Computed values

With r2SCAN+rVV10, we obtain for triclinic NiSe4S2Br2 (space group P-1) a theoretical Eg (direct) of 0.91 eV.
With hybrid DFT (HSE06), we obtain for monoclinic CsPuH2F6 (space group C2/c) a theoretical Eg (direct) of 3.65 eV.
Calculations on orthorhombic Na2CaHgSb2 (space group Pmc2_1) with hybrid DFT (HSE06) yield a theoretical Eg (direct) of 0.46 eV, a theoretical band gap with SOC of 0.28 eV and a theoretical minimum direct band gap with spin-orbit coupling of 0.28 eV.
With hybrid DFT (HSE06), we obtain for trigonal NaAgRuF6 (space group P-31c) a theoretical Eg (direct) of 2.16 eV.
With hybrid DFT (HSE06), we obtain for triclinic C10H13N3O (space group P-1) a theoretical Eg (direct) of 4.52 eV and a theoretical band gap with SOC of 4.44 eV.
Calculations on cubic Fr3GaF6 (space group Fm-3m) with hybrid DFT (HSE06) yield a theoretical Eg (direct) of 7.64 eV, a theoretical band gap with SOC of 6.91 eV and a theoretical minimum direct band gap with spin-orbit coupling of 7.46 eV.
Calculations on monoclinic NaTl5Cl6 (space group C2/m) with hybrid DFT (HSE06) yield a theoretical Eg (direct) of 3.35 eV, a theoretical band gap with SOC of 3.12 eV and a theoretical minimum direct band gap with spin-orbit coupling of 3.14 eV.
With hybrid DFT (HSE06), we obtain for rhombohedral KBe2VF8 (space group R-3) a theoretical Eg (direct) of 3.82 eV.
Calculations on triclinic C13H11FO4 (space group P-1) with hybrid DFT (HSE06) yield a theoretical Eg (direct) of 3.62 eV and a theoretical band gap with SOC of 3.62 eV.
Calculations on triclinic C28H46Li2N4 (space group P-1) with hybrid DFT (HSE06) yield a theoretical Eg (direct) of 1.22 eV and a theoretical band gap with SOC of 1.20 eV.
Calculations on monoclinic RbBaVSe4 (space group P2_1/m) with hybrid DFT (HSE06) yield a theoretical Eg (direct) of 1.99 eV and a theoretical band gap with SOC of 1.91 eV.
With hybrid DFT (HSE06), we obtain for Cs2Cd3Te4 (space group Ibam) a theoretical Eg (direct) of 2.49 eV, a theoretical band gap with SOC of 2.24 eV and a theoretical minimum direct band gap with spin-orbit coupling of 2.24 eV. When Cs2Cd3Te4 (Ibam) is measured, the band gap is 2.45 eV (single crystal, direct, undoped).